Computed values

| Formula | Space group | System | Method | Remark | Result |
|---|---|---|---|---|---|
| tetragonal PbTiO3 | P4mm | Au on Ti's site | HSE06 | - | highest stable defect charge state 1 e; lowest thermodynamically stable charge state -3 e |
| CH4 adsorbed on H-terminated 4H-SiC(000-1), with one H on each top C atom | - | molecular adsorption, coverage 1.02 nm⁻² | r2SCAN+rVV10 | - | closest-contact distance between adsorbate C and surface H atoms not bonded to each other 3.05 Å; maximum change in C–H bond length upon adsorption 0.001 Å |
| elementary step (CH3)2NNH2* → N(CH3)2* + NH2* on the Rh(111) surface precovered by acetylacetonate (1.9 per nm²) | - | 1.57 nm² cell, acac: acetylacetonate | optB88-vdW//rev-vdW-DF2 | the same calculation in rev-vdW-DF2 missed its lab check on clean surfaces' barriers | E_TS − E_IS, with the adsorbed reactant as initial state 0.54 eV |
| the aqueous cleavage of the Si-C bond of SiF3-C2H5 (a cluster model of a low-k film, as made or after a plasma) by HF | - | 3 further explicit waters, etchant at 1 mol/L, associative path | ωB97M-V/C-PCM//B3LYP-D4 | this method missed its lab check | largest free energy barrier at 25 °C measured from the reactants or any preceding minimum 144.8 kJ mol⁻¹; log10 of the pseudo-first-order Eyring rate constant per bond in s⁻¹ at 25 °C and 1 mol/L etchant -12.6 |
| W replacing Zn, plus added H, near the interface of an amorphous HfO2 layer on amorphous InGaZn4O7 | - | at a depth of 2.7 Å in amorphous InGaZn4O7 from interface 1 | HISS | one site in one model; a metastable level in HSE06; the glass itself may hold the carrier; includes a wider rearrangement of the stack; not checked against measurements | +3/+2 CTL referenced to the VBM of amorphous InGaZn4O7 2.88 eV |
| MFM capacitor at 0 V (ferroelectric: tetragonal P4mm PbTiO3 (001), both electrodes: Fe (001)) | - | t_FE = 17 cation layers, TiO2-terminated, BCC Fe strained to the ferroelectric's lattice, sharp interfaces, single domain | PBEsol on r2SCAN+rVV10 geometries | not checked against measurements; carriers spilled into the film in r2SCAN+rVV10, so barriers and fields reflect a pinned band edge, not the interface | out-of-plane E-field in the film (negative if depolarizing) -1.5 MV/cm |
| adsorbed Co monomer on Mo(110) with a quarter monolayer of Co alloyed into the top layer | - | - | transition-state theory on PBEsol | not checked against measurements; the added element's arrangement is assumed; the prefactor is assumed, and may be tenfold off | Γ_ex per path for adatom exchange with a surface atom at 25 °C 9600 s⁻¹; Γ_ex per path for adatom exchange with a surface atom at 100 °C 500000 s⁻¹; Γ_ex per path for adatom exchange with a surface atom at 250 °C 4.5e+07 s⁻¹; Γ_ex per path for adatom exchange with a surface atom at 400 °C 5.5e+08 s⁻¹ |
| single Zr atom on freestanding 1T-PtS2 monolayer with two S vacancies at nearest sites on opposite faces | - | - | RPBE on r2SCAN+rVV10 geometries | the same calculation in r2SCAN+rVV10 missed its lab check; the empty opening is metastable; a lower state that displaces an atom of the sheet isn't counted | binding strength at the deepest site, measured from the isolated atom (positive if bound) 6.34 eV; ΔE_min (ref. adatom on pristine sheet) -1.52 eV |
| Ge(111), with one H on each top Ge atom | - | etch step (*Ge)3GeH + MeOH(g) → (*Ge)3Ge(OCH3) + H2(g) (MeOH replacing H), 1.25 nm² cell | RPBE//r2SCAN+rVV10 | not checked against measurements | ΔE_ads prior to reaction (< 0 when bound) 0.16 eV; overall reaction energy (isolated reactants to isolated products) 0.18 eV; energy of the adsorbed products relative to the separated reactants 0.19 eV; desorption energy of the gas-phase product -0.01 eV |
| Zn in place of one Cu atom 3.6 Å below the Cu(100) surface | - | - | rev-vdW-DF2 | this method missed its lab check on pure metals | substitution energy of Zn for Cu relative to bulk Zn and bulk Cu -0.24 eV; ΔE_seg (this site minus the equivalent site at 5.4 Å depth) 0.00 eV |
| a-In-Zn-O (cation ratio In:Zn = 2:1) | - | In atom (bonded to 5 O; 3.42 Å from the defect) at an O vacancy (charge +2; the missing O was bonded to 3 In; nearest metals In at 2.0 Å, In at 2.5 Å, In at 3.4 Å, In at 3.5 Å and In at 3.7 Å) | HSE06 on r2SCAN geometries | such values missed their lab check, which had only other elements; a learned potential made the glass | C_Q(¹¹⁵In) 151 MHz |
| WCl5 on freestanding 1L-WSe2 | - | molecular adsorption, coverage 0.66 nm⁻² | rev-vdW-DF2//r2SCAN+rVV10 | not checked against measurements; the gap nearly closes, so it's sensitive to the cell and method | E_ads (negative for stable adsorption) -0.45 eV |
| α-cristobalite SiO2(101) with 4.9 single silanols per nm² | - | reaction O-WCl4* + H2S → O-WCl3(SH)* + HCl (co-reactant's ligand exchange; following O-H* + WCl5 → O-WCl4* + HCl; the grafted W is bonded to one O and one OH of the surface), 1.63 nm² cell | r2SCAN+rVV10 | the saddle may be that of another motion | d(W–S) at the TS (bond formed) 2.37 Å; d(H–O) at the TS (bond formed) 0.98 Å; d(H–Cl) at the TS (bond formed) 1.31 Å; transition-state interatomic distance of the S–H bond broken in the reaction 2.25 Å; transition-state interatomic distance of the O–H bond broken in the reaction 2.41 Å; transition-state interatomic distance of the W–Cl bond broken in the reaction 2.69 Å |
| In-Ga-Zn oxide (amorphous, 2:1:2 metal atomic ratio) | - | Zn atom (bonded to 4 O; 3.88 Å from the defect) at an O vacancy holding one H (charge -1; as H on metal; the missing O was bonded to 3 In and 1 Ga; nearest metals Ga at 1.8 Å, In at 2.2 Å, In at 2.4 Å, In at 2.5 Å and Ga at 3.4 Å) | HSE06 on r2SCAN geometries | such values missed their lab check; a learned potential made the glass; it may ionize in a larger cell; metals trap two of the electrons, and in HSE06 such forms are almost never as stable as charge +1 | ⁶⁷Zn C_Q 24.1 MHz |
| GaP | - | Nb incorporated on the Ga sublattice | DD-RSH-CAM | less sure for a partly filled d or f shell; a charge may not be stable | (+/2+) double donor level above the valence band 0.07 eV; (+/2+) double donor level below the conduction band 2.24 eV |
| hydrogen interstitial in low-density a-InGaZnO4 with a density of 5.53 g cm⁻³ | - | simulation cell of 168 atoms, sample ID 3, Fermi level at the conduction band bottom, energies vs. ½H2 | HISS | a learned potential made the glass; the activation energy is too high, to judge by measurements | formation energy of the most stable site plus percolation barrier for migration, charge +1 0.70 eV |
| Br in place of one Ti atom 3.1 Å below the Si/Ti-terminated TiSi(210) surface | - | axes b < c < a, Br relaxes off the site | RPBE on rescaled rev-vdW-DF2 geometries | the same calculation in rev-vdW-DF2 missed its lab check on pure metals | energy to replace one titanium atom with bromine, referred to gaseous HBr less half a molecule of H2 and to solid titanium 5.19 eV; ΔE_seg (this site minus the equivalent site at 5.1 Å depth) -1.06 eV |
| β-Ga2O3 | - | Pb incorporated on the Ga sublattice, charge -1, on the Ga site with 6 O at 1.94 to 2.07 Å, atom: O with 2 Ga at 1.79 Å and 1 Pb at 2.28 Å, 2.3 Å from the defect | r2SCAN ΔSCF | such values missed their lab check | O 1s core-level shift relative to the same site in the perfect crystal -1.28 eV; O 1s core-level binding energy shift relative to the average over O sites in the perfect crystal -1.15 eV; initial-state contribution to the O 1s core-level shift relative to the same site in the perfect crystal -1.13 eV; ΔE_B(O 1s) due to final-state effects (vs. the same site in the pristine host) -0.15 eV |
| adsorbate-free Al(111) | - | band of the antisymmetric Mo-Cl stretch of Cl bonded to Al and Mo (mixed with the antisymmetric Al-Mo stretch of Mo bonded to four Al and four Cl; Al-Cl stretch of Cl bonded to Al and Mo; one mode per cell) at the reacting site after the step MoCl5 → MoCl4* + Cl*, cell covering 1.1 square nanometres | r2SCAN+rVV10 | not checked against measurements; the product may have lower forms | integrated IR absorption intensity per cell, polarised along the surface normal 2.0 km/mol |
| ZnTe | - | P incorporated on the Zn sublattice, N_defect = 1e20 cm^-3, charge state +1, free-carrier scattering omitted | HSE06 (partly with r2SCAN force constants) + T-matrix and Boltzmann transport | the same calculation in r2SCAN missed its lab check on dopants that give free carriers; the defect's scattering is probably a little low; from a small supercell, whose images affect the defect strongly | ⟨τ_ph-def⁻¹⟩ at 0.5 THz 3.3 ns⁻¹; ⟨τ_ph-def⁻¹⟩ at 1 THz 220 ns⁻¹; ⟨τ_ph-def⁻¹⟩ at 1.5 THz 65 ns⁻¹; ⟨τ_ph-def⁻¹⟩ at 2 THz 46 ns⁻¹ |
| ScAl3 | #221 | Ca incorporated on the Al sublattice | r2SCAN | - | q_Bader(Ca) 1.10 e; magnetic moment on the Ca atom 0 μB; V_rel 18.4 Å3; shortest calcium-aluminum distance 2.98 Å; shortest calcium-scandium distance 3.00 Å |
| monoclinic HfO2 | P21/c | Ba on Hf's site next to a vacancy of O, on the O site with 3 Hf neighbours at a mean 2.08 Å, net spin 1 μB at charge +1 and 0 μB at charge 0 | r2SCAN | one charge is never the lowest (negative U); such barriers missed their lab check, and real ones can be far lower | E_b,n (classical, CC diagram, q = +1 before capture) 1.70 eV |
| MoN | Pnma | B trapped at a vacancy of Mo, B next to 3 N | r2SCAN | - | B LVM energy (lowest of 3 modes, fixed host) 92 meV; B LVM energy (middle of 3 modes, fixed host) 103 meV; highest vibrational mode energy ħω of B (host atoms fixed) 105 meV |
| RhCl(CO)2 on Al/Rh-terminated RhAl(110) with 4.0 preadsorbed C2H5 per nm² | - | 1.01 nm² of surface per periodic cell | rev-vdW-DF2 | - | r(Rh–Cl) within the adsorbate 2.42 Å |
| system of one C atom and a single unsupported 1H-WSe2 sheet without defects | - | in the landing configuration | RPBE-D3(0) on r2SCAN+rVV10 geometries | - | total spin magnetic moment 2 μB |
| In-Ga-Zn oxide (amorphous, 1:3:6 metal atomic ratio) | - | O atom (bonded to 1 In, 1 Ga and 2 Zn; 2.79 Å from the defect) at interstitial H (charge -1; as H on metal; nearest metals Zn at 1.7 Å, Zn at 1.9 Å, Zn at 2.0 Å, Zn at 3.1 Å and Zn at 3.4 Å) | r2SCAN | such values missed their lab check; a learned potential made the glass; usually not the lowest form at this charge; includes a lasting rearrangement of the glass | ¹⁷O NMR quadrupolar coupling parameter C_Q -2.77 MHz; quadrupolar asymmetry parameter η_Q 0.86 |
| Bi-for-Ni substitution in amorphous Ni55W45 | - | averaged over sites | RPBE on r2SCAN geometries | not checked against measurements; a learned potential made the glass; only 1 site gave a value; sites were chosen for an easy hop of the host's atom | dopant–vacancy pair binding energy, adjacent Ni vacancy, positive if attractive -0.20 eV |
| adsorbate-free Ru(0001) | - | C atom (bonded to 3 H and C; one of 12 alike) of intact adsorbed Hf(OtBu)4, surface coverage 0.63 nm⁻² | r2SCAN on r2SCAN+rVV10 geometries | - | ground-state Bader charge of C 0.02 e; Q_Bader of C (final state, incl. core-hole charge) -1.11 e; extra electrons in the adsorbate's Bader volumes with the core hole relative to the ground state (overestimate of charge transfer) 0.49; difference between the highest and lowest initial-state C 1s shifts of like atoms 0.86 eV |
| homogeneous gas reaction in which IrH(CO)3 oxidatively adds CH3CH2I to afford IrH(C2H5)I(CO)3 | - | - | ωB97X-D3(BJ) | - | q_Hirshfeld(Ir) in the first reactant -0.10 e; R_C–I (reacting bond in reactant 2) 2.13 Å; Mayer bond order of the reacting C-I bond in the second reactant 1.03; Hirshfeld partial charge on C at the reaction site of the second reactant -0.08 e |
| substitutional Zn on an Hf site near the amorphous HfO2/amorphous InGaZnO4 interface | - | within a-HfO2, 2.6 Å beyond interface 2, first shell of 6 O | HISS | one site in one model; includes a wider rearrangement of the stack; involves a charge at which the stack's own anions bond to each other; not converged with the cell's size; the same calculation in HSE06 missed its lab check | +1/-2 CTL referenced to the VBM of amorphous InGaZnO4 2.23 eV |
| HfO2/SiO2 on Si(001) | - | O atom (bonded to 1 Si at 1.72 Å and 2 Hf at 2.03 to 2.17 Å; 1.9 Å from the defect's centre; 0.3 Å into the amorphous SiO2 from the SiO2/HfO2 interface nearest the channel's upper face) at an O vacancy (charge +2; 0.5 Å into the amorphous SiO2 from the SiO2/HfO2 interface nearest the channel's upper face) in a stack | HSE06 ΔSCF | atoms' shifts narrowly missed their lab check; one small model of the interface; includes a wider rearrangement of the stack; the defect has rebonded away from its first site; a final state kept from drawing electrons into an empty level | E_B(O 1s, with defect) − E_B(O 1s, same atom without defect) 1.23 eV |
| Al(CH2CHCH2)(C2H5)2 on the Al-terminated (10-11) surface of Ni2Al3 | - | - | detailed balance with unit sticking on r2SCAN+rVV10//rev-vdW-DF2 | the same calculation in rev-vdW-DF2 missed its lab check on binding energies | lg(k_des/s⁻¹) at T = 200 °C -7.1; lg(k_des/s⁻¹) at T = 300 °C -2.6; lg(k_des/s⁻¹) at T = 400 °C 0.6 |